Calculated properties

r2SCAN+U fit to orders, Monte Carlo run on Mg3NiO4 (magnesium nickel oxide) in Pm-3m, transition: Néel finished: T_N from exchange constants fitted to spin-configuration energies = 347 K